DFT results

Crystal  System  Theory  Remark  Result
low-density a-InGaZnO4 (ρ = 5.24 g/cm³)  O atom (bonded to 1 In and 2 Ga at 1.85 to 2.20 Å), defect-free quenched configuration #1  HSE06 on r²SCAN geometries  such values missed their lab check; a learned potential made the glass  quadrupole coupling C_Q of ¹⁷O 5.73 MHz
amorphous InGaZnO_x (In/Ga/Zn molar ratio 4/2/3)  O atom (bonded to 3 In and 1 Zn at 2.04 to 2.20 Å), defect-free quenched configuration #1  r²SCAN  such values missed their lab check; a learned potential made the glass; the sign means little, as η is near 1  quadrupole coupling C_Q of ¹⁷O 2.29 MHz; field-gradient asymmetry η 0.94